Computed values

| Crystal | Space group | System | Theory | Result | experiment |
|---|---|---|---|---|---|
| SiO2 | Fd-3m | at p = 1.5 GPa | DFT (PBEsol) | average electron effective mass 0.60 mₑ | SiO2 (amorphous): electron mass = 0.5 m_e (film, tunnelling effective mass, thermally grown thin oxide, Fowler-Nordheim tunnelling) |
| Mn2OSe | P-4m2 | +1% (001) biaxial strain | DFT (PBEsol) | cell length a 3.687 angstrom; c-axis lattice parameter 4.643 angstrom; density 5.389 g/cm³; ⟨dNN⟩ 2.089 angstrom; smallest first-neighbour distance of selenium 2.480 angstrom; longest Se–neighbour distance in the first coordination sphere 2.480 angstrom | - |
| Fe2Co2PtAu3 | P4mm | cell parameters taken from Fe2Co2PtNi3 | DFT (PBEsol) | total magnetic moment per atom 1.10 μB per atom | - |
| BaSrHf2O6 | Imm2 | on the lattice of BaSrTi2O6 | DFT (PBEsol) | average electron effective mass 0.59 mₑ | - |
| ZrSSe | P3m1 | - | PET-OMat-S+D3(BJ) (machine-learned potential) | volume per atom 23.2 A^3/atom | - |
| Mg2ZnCdO4 | P-4m2 | +2% uniaxial strain along [110], other dimensions held | DFT (PBEsol) | E_strain 2.109 meV per atom; uniaxial stress σ (positive in tension) 2.915 GPa | - |
| RuIr3Ni2Si3 | P3m1 | uniaxial [0001] strain of -1% | DFT (PBEsol) | density of states within about 0.2 eV of the Fermi energy 0.681 states/eV per atom; E_strain 0.762 meV per atom; uniaxial stress σ (positive in tension) -1.633 GPa | - |
| LaFe2Si2 | I4/mmm | - | SevenNet-l3i5 (machine-learned potential) | volume per atom 16.3 A^3/atom | - |